Calculated properties

Compound; Case; Method; Remark; C_Q(¹⁷O) [MHz]
amorphous InGaZnO4 of low density (5.24 g/cm³); "O atom (bonded to 3 In; 3.71 Å from the defect) at an O vacancy (charge 0; the missing O was bonded to 1 In, 1 Ga and 1 Zn; nearest metals Zn at 1.6 Å, Ga at 1.8 Å, In at 2.5 Å, Zn at 2.6 Å and In at 3.1 Å)"; LAK on r²SCAN geometries; "such values missed their lab check; a learned potential made the glass"; 4.11